{"compound": "am-InGaZnO₄", "system": "O atom (bonded to 1 Ga and 3 Zn; 3.43 Å from the defect) at interstitial H (charge -1; as H on metal; nearest metals Zn at 1.7 Å, Zn at 1.8 Å, In at 2.2 Å, Zn at 2.5 Å and In at 3.2 Å)", "method": "LAK on r²SCAN geometries", "remark": "such values missed their lab check; a learned potential made the glass; usually not the lowest form at this charge", "C_Q (e²qQ/h) of ¹⁷O [MHz]": -2.15}